First-principles data

L12 UPb3 | LDA (VWN) (remark: not the ground state) | electronic density of states near the Fermi level (within about 0.2 eV) 2.624 states/eV per atom | average Fermi velocity 1.401 10⁵ m/s | DOS spin polarization near EF 67.75 % | largest atomic spin magnetic moment 2.193 μ_B; vs experiment: ordered moment = 1.7 μB (AuCu3 type, for U, neutron diffraction or Mössbauer)
tetragonal Al4Si (space group I4/m, tetragonal) | r2SCAN | electronic density of states near the Fermi level (within about 0.2 eV) 0.372 states/eV per atom
rhombohedral Sc2SbTe (space group R3m, rhombohedral) | r2SCAN | electronic density of states near the Fermi level (within about 0.2 eV) 0.685 states/eV per atom | average Fermi velocity 2.887 10⁵ m/s
tetragonal Hf4MnRh3 (space group P4/mmm, tetragonal), (1 1 0) facet, t_film = 6.8 Å | PBEsol | electronic density of states near the Fermi level (within about 0.2 eV) 0.899 states/eV per atom | DOS spin polarization near EF -19.21 % | largest atomic spin magnetic moment 2.254 μ_B
tetragonal Sc4CS3 (space group I4/mmm, tetragonal) | PBEsol | electronic density of states near the Fermi level (within about 0.2 eV) 0.336 states/eV per atom | Voigt–Reuss–Hill shear modulus 81.09 GPa | Hill-averaged Young's modulus 197.1 GPa | single-crystal elastic constant C11 286.6 GPa | single-crystal elastic constant C12 35.80 GPa | single-crystal elastic constant C13 38.56 GPa
Mg2InBi (space group Pmmn), (100) surface, 10.6 Å film | r2SCAN+D4+SOC (remark: doubtful: the cells may differ in a second way, such as a distortion that only some of them made, so their differences needn't come from the stated change) | electronic density of states near the Fermi level (within about 0.2 eV) 0.430 states/eV per atom
tetragonal Rh5InAl4 (space group P4/mmm, tetragonal) | optB86b-vdW | electronic density of states near the Fermi level (within about 0.2 eV) 0.283 states/eV per atom
tetragonal TaRu3Ge2 (space group P4/mmm, tetragonal), (1 0 1) facet, t_film = 11.4 Å | LDA | electronic density of states near the Fermi level (within about 0.2 eV) 0.551 states/eV per atom
monoclinic Ba2SrTaO6 (space group C2/m, monoclinic), (0 1 0) facet, t_film = 9.1 Å | HISS | electronic density of states near the Fermi level (within about 0.2 eV) 0.427 states/eV per atom
monoclinic Ti2Sn3SSe9 (space group Cm, monoclinic), two-dimensional (2D) nanosheet, 2 layers thick | HSE03 | electronic density of states near the Fermi level (within about 0.2 eV) 0.190 states/eV per atom
tetragonal Ti2NiAu (space group P4mm, tetragonal), (1 1 0) facet, t_film = 8.9 Å | BEEF-vdW | electronic density of states near the Fermi level (within about 0.2 eV) 0.812 states/eV per atom
tetragonal MgLaZn2In (space group I-4m2, tetragonal), (1 0 0) facet, t_film = 6.6 Å | HSE06 (remark: doubtful) | electronic density of states near the Fermi level (within about 0.2 eV) 0.667 states/eV per atom
orthorhombic Zr2TiN (space group Immm, orthorhombic), (0 1 0) facet, t_film = 8.1 Å | vdW-DF-C09 | electronic density of states near the Fermi level (within about 0.2 eV) 0.908 states/eV per atom
hexagonal Mn2Te3 (space group P6_3/mcm, hexagonal) | PBEsol | electronic density of states near the Fermi level (within about 0.2 eV) 0.798 states/eV per atom | DOS spin polarization near EF -8.43 % | Voigt–Reuss–Hill shear modulus 33.88 GPa | Hill-averaged Young's modulus 79.01 GPa | single-crystal elastic constant C11 78.10 GPa | single-crystal elastic constant C12 16.49 GPa
BaPdZn2 (space group Cmcm), (001) surface, 11.3 Å film | r2SCAN | electronic density of states near the Fermi level (within about 0.2 eV) 0.462 states/eV per atom
hexagonal Ba2PdCuP2 (space group P-6m2, hexagonal) | GAM | electronic density of states near the Fermi level (within about 0.2 eV) 0.256 states/eV per atom